We ran PBEsol on randomly placed Cu atoms on Rh sites in rhodium (space group Fm-3m) (5.8 per 100 lattice sites) and found that its N(EF) is 1.3 states/(eV atom).
We ran RPBE on rescaled r2SCAN geometries on a free-standing 0.7 nm thick (110) film of niobium (space group Im-3m) (3 atomic layers, with 6.4 F atoms/nm² adsorbed in an ordered layer on the top face) and found that its DOS(EF) normalised by the number of atoms in the conductor is 1.14 states/(eV atom).
We ran LDA on PBEsol geometries on randomly placed Pt atoms on Cu sites in copper (space group Fm-3m) (2.9 per 100 lattice sites) and found that its N(EF) is 0.30 states/(eV atom).
We ran r2SCAN on PBEsol geometries on randomly placed In atoms on Ru sites in ruthenium (space group P6_3/mmc) (12.0 per 100 lattice sites) and found that its N(EF) is 0.85 states/(eV atom).
We ran PBEsol on rescaled r2SCAN geometries on a free-standing 3.09 nm thick (100) film of OsSi (space group Pm-3m) (21 atomic layers, both faces Si-terminated) (remark: functionals differ widely on its moments) and found that its N(EF) is 0.314 states/(eV atom).
We ran RPBE on rescaled r2SCAN geometries on a free-standing 2.93 nm thick (100) film of titanium monosilicide (space group Pnma) (36 atomic layers, both faces Ti-terminated and cut 0.86 Å above the next Si layer) and found that its N(EF) is 0.363 states/(eV atom).
We ran PBEsol on randomly placed interstitial C atoms in cobalt monosilicide (space group P2_13) (3.1 per 100 lattice sites, begun with parallel moments) (remark: the interstitials may not be on their most stable site) and found that its N(EF) is 0.28 states/(eV atom).
We ran PBEsol on rescaled r2SCAN geometries on a free-standing 1.11 nm thick (001) film of Al3Hf (space group I4/mmm) (D022 structure, 5 atomic layers, both faces Al-terminated) and found that its N(EF) is 0.361 states/(eV atom).